Within DFT (r2SCAN), a chemically disordered alloy of Cr3Ge0.5Ir0.5 (space group Pm-3n, No. 223) is found to have a formation energy of 0.0 eV/atom.